First-principles data

* amorphous InGaZnO4, In atom (neighbours O at 2.10, 2.13, 2.17, 2.20 and 2.28 Å; nearest metal Zn at 3.08 Å; 5.01 Å from the defect) at an O vacancy (charge +1; the missing O was bonded to 2 In and 1 Ga; nearest metals In at 1.7 Å, Ga at 1.9 Å, In at 2.3 Å, Ga at 3.7 Å and Ga at 3.7 Å): LAK on r2SCAN geometries (remark: not checked against measurements; a learned potential made the glass; the isotropic part lacks core polarization; this form is never the stable one in HSE06) isotropic hyperfine parameter a for In-115 48.4 MHz, ¹¹⁵In hyperfine coupling tensor principal component (smallest in magnitude) 46.2 MHz, ¹¹⁵In hyperfine interaction along the principal axis of second-strongest coupling 46.4 MHz, ¹¹⁵In HFCC (largest-magnitude principal component) 52.5 MHz